| Compound | Case | Method | Remark | Arrhenius activation energy of the reaction from the adsorbed state (400 °C) [eV] | Log10 of the rate constant of the reaction from the adsorbed state in s⁻¹ (400 °C) | Log10 of the reverse rate constant in s⁻¹ (400 °C) | Log10 of the reaction probability per collision (400 °C) |
|---|---|---|---|---|---|---|---|
| methylated amorphous SiO2 (a model of SiOCH), with 2.8 Si-CH3 and 1.4 OH per nm² | reaction O-[C3H9Si]* + TaCl5 → O-TaCl4* + [C3H9Si]Cl at a full inhibitor layer of (dimethylamino)trimethylsilane (bound by SiMe3(NMe2) + H* → SiC3H9* + C2H7N; 0.7 per nm²), 1.45 nm² cell, gas at 10 Pa | transition-state theory on ωB97M-V//r2SCAN+rVV10 | not checked against measurements; one patch of a glass that a learned potential made; the slab may have a lower form; with estimated vibrations | 1.50 | 0.9 | -1.1 | -12.4 |